{"formula": "monoclinic barium strontium oxide (Ba₅SrO₆)", "sg": "C2/m, No. 12", "xc": "r²SCAN", "bulk modulus [GPa]": 78}
{"formula": "tetragonal ordered Mg₀.₅Zn₀.₅S", "sg": "I-42d, No. 122", "xc": "Boltzmann equation in r2SCAN", "coherence fraction κC/(κP + κC) at 300 K from r2SCAN BTE calculations [%]": 1.35, "ratio of maximum to minimum directional lattice thermal conductivity at 300 K from the Boltzmann transport equation with the r2SCAN functional": 1.07, "300 K lattice thermal conductivity (LTC) in the lowest-κ direction from r2SCAN Boltzmann transport calculations [W m⁻¹ K⁻¹]": 14.42, "average phonon broadening relative to mode frequency at 300 K from the BTE with the r2SCAN functional [%]": 1.02, "isotropic average of the lattice thermal conductivity tensor at 300 K (Boltzmann transport, r2SCAN meta-GGA) [W m⁻¹ K⁻¹]": 14.77, "r2SCAN orientationally averaged lattice thermal conductivity κ_lat for 20 nm grains at 300 K [W m⁻¹ K⁻¹]": 3.22}
{"formula": "hexagonal potassium tin antimonide (KSnSb)", "sg": "P6₃mc, No. 186", "case": "temperature: 600, doping: 19", "xc": "r2SCAN's bands with HSE06's correction to the gap (with spin-orbit coupling)", "calculated signed energy gap Eg including SOC (negative for overlapping bands) [eV]": 0.66}
{"formula": "monoclinic YSb₃Se₆", "sg": "P2₁/m, No. 11", "xc": "HSE", "calculated bandgap [eV]": 1.0}
{"formula": "CaAlGeH", "sg": "P63mc", "xc": "r²SCAN", "bulk modulus [GPa]": 57}
{"formula": "orthorhombic tantalum gallium carbide (Ta₃GaC)", "sg": "Cmcm, No. 63", "xc": "r²SCAN", "lowest plasma frequency ωp along any direction [eV]": 2.70, "max. eigenvalue of the ωp tensor [eV]": 3.89, "a-axis plasma frequency [eV]": 3.47, "b-axis plasma frequency [eV]": 2.70, "c-axis plasma energy ħω_p [eV]": 3.89, "square root of the Fermi-surface average of v_F² [10⁵ m/s]": 4.14}
{"formula": "BaTb2Se4", "sg": "Pnma", "xc": "r²SCAN", "formation energy from the elements [eV per atom]": -2.3}
{"formula": "orthorhombic potassium thallium bromide (KTlBr₄)", "sg": "Pnna, No. 52", "xc": "r2SCANh", "calculated bandgap [eV]": 2.9}
{"formula": "orthorhombic CuInTeS", "sg": "I2₁2₁2₁, No. 24", "xc": "r²SCAN", "crystallographic density Dx [g cm⁻³]": 5.50, "E_compound − E_competing phases [meV per atom]": 49, "energy of cohesion [eV per atom]": 3.33}
{"formula": "rhombohedral Na₅Sn₂ intermetallic", "sg": "R-3m, No. 166", "xc": "the Boltzmann equation for a metal (r2SCAN, scaled by Ziman's formula, with PBEsol's spin-orbit correction)", "phonon contribution to the resistivity at 77 K from Ziman's formula with the r2SCAN functional and any spin-orbit coupling (SOC) correction [μΩ cm]": 7.45}
{"formula": "tetragonal ordered Ga₀.₅Al₀.₅Sb", "sg": "P-4m2, No. 115", "xc": "DD-r2SCANH with spin-orbit coupling", "DD-r²SCANH direct–fundamental gap difference Eg,dir − Eg [eV]": 0.17}
{"formula": "tetragonal magnesium mercury zinc sulfide (MgHgZn₂S₄)", "sg": "I-42m, No. 121", "xc": "r2SCANh", "total (electronic + ionic) dielectric constant": 10}
{"formula": "tetragonal indium aluminum phosphide (In₂AlP₃)", "sg": "I-4m2, No. 119", "xc": "r2SCANh", "formation energy from the elements [eV per atom]": -0.5}
{"formula": "monoclinic Sr₄GeN₄", "sg": "P2₁/c, No. 14", "xc": "r²SCAN", "calculated minimum direct band gap [eV]": 1.28}
{"formula": "hexagonal Zr₅CuPb₃ intermetallic", "sg": "P6₃/mcm, No. 193", "xc": "the Boltzmann equation for a metal (r2SCAN, scaled by Ziman's formula, with PBEsol's spin-orbit correction)", "phonon contribution to the resistivity at 77 K from Ziman's formula with the r2SCAN functional and any spin-orbit coupling (SOC) correction [μΩ cm]": 18.16}
{"formula": "MgAlCrO4", "sg": "Imma", "case": "(121) surface", "xc": "r2SCAN+U", "remark": "may be polar", "specific surface energy [J m-2]": 2.0}
{"formula": "monoclinic CsTh₂(PO₄)₃", "sg": "C2/c, No. 15", "xc": "an optimally tuned hybrid (PBE-based, with a spin-orbit correction)", "calculated optimally tuned hybrid-functional separation between the lowest direct gap and the fundamental gap [eV]": 0.01}
{"formula": "orthorhombic La₃NS₃", "sg": "Pnma, No. 62", "xc": "Boltzmann equation in the hybrid HSE06", "off-diagonal share of the lattice thermal conductivity at 300 K in an HSE06 BTE calculation [%]": 9.00, "ratio of maximum to minimum directional lattice thermal conductivity at 300 K from the Boltzmann transport equation with HSE06": 2.60, "phonon thermal conductivity κph in the direction where it is lowest, from the Boltzmann equation with HSE06 at 300 K [W m⁻¹ K⁻¹]": 1.33, "avg. phonon linewidth/frequency (300 K, BTE, HSE06) [%]": 2.00, "orientation-averaged phonon thermal conductivity at 300 K calculated with the HSE06 hybrid functional [W m⁻¹ K⁻¹]": 2}
{"formula": "orthorhombic silver tetrathiophosphate (Ag₃PS₄)", "sg": "Pmn2₁, No. 31", "xc": "r2SCAN, of the electrons alone, at long wavelengths", "birefringence Δn": 0.053, "refractive index n": 2.533}
{"formula": "tetragonal CuAlGeS₄", "sg": "I-4, No. 82", "xc": "HSE", "calculated bandgap [eV]": 2.9}
{"formula": "monoclinic silver indium gallium selenide (Ag₃In₂GaSe₆)", "sg": "C2, No. 5", "case": "temperature: 300", "xc": "Boltzmann equation in the hybrid HSE06", "average lattice thermal conductivity at 300 K from the Boltzmann transport equation (HSE06) [W m⁻¹ K⁻¹]": 1.13, "phonon thermal conductivity κph in the direction where it is lowest, from the Boltzmann equation with HSE06 at 300 K [W m⁻¹ K⁻¹]": 1.05, "ratio of maximum to minimum directional lattice thermal conductivity at 300 K from the Boltzmann transport equation with HSE06": 1.13, "avg. phonon linewidth/frequency (300 K, BTE, HSE06) [%]": 5.14}
{"formula": "MnFe8", "sg": "R-3", "case": "(11-23) surface", "xc": "r²SCAN", "electron work function [eV]": 3.9}
{"formula": "AcBi", "sg": "Fm-3m", "xc": "r²SCAN", "formation energy from the elements [eV per atom]": -1.3}
{"formula": "orthorhombic PdSn₄ intermetallic", "sg": "Ccce, No. 68", "xc": "r2SCAN+rVV10", "modulus of elasticity in shear [GPa]": 27, "Young modulus [GPa]": 72}